DFT results

formula  space group  method  result
In3GaPAs3  Pm  GGA-PBEsol  average bond length from In to its 4 closest atoms 2.603 Å
AlInPAs  Pm, no. 6  GGA-PBEsol  average bond length from In to its 4 closest atoms 2.571 Å; average bond length from Al to its 4 closest atoms 2.429 Å
ScIn3Al2N6  Cm, no. 8  r2SCAN meta-GGA  average bond length from In to its 4 closest atoms 2.145 Å
TlInS2  I222  r2SCAN meta-GGA  average bond length from In to its 4 closest atoms 2.915 Å
InGa3Se4  Pm, no. 6  PBE+D3(BJ)  average bond length from In to its 4 closest atoms 2.623 Å; average bond length from Ga to its 4 closest atoms 2.496 Å
B6AlInP4As4  P1, no. 1  GGA-PBEsol  average bond length from In to its 4 closest atoms 2.459 Å
InGaAlPAs2  Cc, no. 9  GGA-PBEsol  average bond length from In to its 4 closest atoms 2.595 Å; average bond length from Ga to its 4 closest atoms 2.429 Å
InGaAlN3  Cm, no. 8  GGA-PBEsol  average bond length from In to its 4 closest atoms 2.103 Å
InSb2Ga6Al3P12  C2, no. 5  r2SCAN meta-GGA  average bond length from In to its 4 closest atoms 2.514 Å; average bond length from Sb to its 4 closest atoms 2.635 Å
GaInP2  Pm  GGA-PBEsol  average bond length from In to its 4 closest atoms 2.518 Å
In3GaTeSe3  Cm, no. 8  PBE+D3(BJ)  average bond length from In to its 4 closest atoms 2.697 Å
Y3InGa3AlN8  Pm, no. 6  GGA-PBE  average bond length from In to its 4 closest atoms 2.157 Å; average bond length from Y to its 4 closest atoms 2.234 Å
MgIn6HfO12  C2  GGA-PBE  average bond length from In to its 4 closest atoms 2.109 Å